First-principles data

PBEsol run on Fe2Pt3Ni [P4/mmm] finished: K_0 = 236 GPa
PBEsol run on CdZn4S2Se3 [R3m] finished: K_0 = 66 GPa
PBEsol run on rhombohedral NaAgF2 [R-3m] finished: K_0 = 39 GPa
PET-OMat-S (machine-learned potential) run on hexagonal NbMoSi [P-62m] finished: K_0 = 209 GPa
SevenNet-l3i5 (machine-learned potential) run on orthorhombic MgLaNO [Pca21] finished: K_0 = 98 GPa
PBEsol run on tetragonal NaAgAl2Se4 [I-4] finished: K_0 = 47 GPa
HSE06 run on NiIn2 [Fm-3m] finished: K_0 = 89 GPa
r2SCAN run on orthorhombic Ca2BiAsO6 [Cmc21] finished: K_0 = 73 GPa
PET-OMat-S (machine-learned potential) run on orthorhombic PtZn5Co3 [Imm2] finished: K_0 = 135 GPa
PBEsol run on Hf3Ru2Ni [P4/mmm] finished: K_0 = 193 GPa
PET-OMat-S (machine-learned potential) run on monoclinic BaPd2SnSb [P21/m] finished: K_0 = 67 GPa
MACE-MPA-0 (machine-learned potential) run on Y3Mn2Ge7 [Cmmm] finished: K_0 = 89 GPa